DFT results

| Crystal | Symmetry | Case | Theory | Remark | Result |
|---|---|---|---|---|---|
| Hf8CuRuRh2 | I4/mmm | - | r2SCAN | - | density 13.43 g/cm3; average distance from each atom to its closest neighbor 2.815 Å; lattice parameter a 4.585 Å; average of the 14 shortest interatomic distances from the Hf site 3.099 Å |
| BaCu$_{2}$Al | R$\bar{3}$m, rhombohedral | - | HSE06 | - | ΔH$_{f}$ -0.22 eV atom⁻¹ |
| InGa2AlSb2As2 | Cm | - | r2SCAN | without LO-TO splitting | highest Γ-point phonon frequency 336 1/cm |
| ordered Ta$_{0.5}$Nb$_{0.5}$Mo$_{4}$ | Cmmm, orthorhombic | (001) plane strained biaxially by +1% | BEEF-vdW | - | mean atomic volume 16.5 Å³/atom |
| CrCu$_{2}$Pd | P4/mmm, tetragonal | - | HSE06 | - | frequency of the lowest Γ-point optical mode (negative values denote imaginary frequencies) 143.1 1/cm |
| B$_{3}$AlSb$_{3}$As | Amm2, orthorhombic | at 1.5 GPa | HSE06 | - | theoretical E$_{g}$^dir 1.104 eV |
| CaClI | C2/m, monoclinic | - | r²SCAN+D3(BJ) | doubtful | conduction-band effective mass 0.81 mₑ |
| Ti$_{2}$TaVMn | Fmm2, orthorhombic | - | MACE-MPA-0 (machine-learned potential) | - | mean atomic volume 14.9 Å³/atom |
| SrCaTi2N4 | P4mm | - | LDA | doubtful: it includes the strain energy of another functional's geometry | ΔH$_{f}$ -1.75 eV atom⁻¹ |
| GeSiC | Imm2, orthorhombic | uniaxial [100] strain of +1.5% | PBEsol | - | frequency of the lowest Γ-point optical mode (negative values denote imaginary frequencies) 119.1 1/cm |
| CaZnAl | P$\bar{6}$2m, hexagonal | - | r2SCAN | - | ΔH$_{f}$ -0.30 eV atom⁻¹ |
| BeMgSe$_{2}$ | C2, monoclinic | - | PBEsol | - | mean atomic volume 21.2 Å³/atom |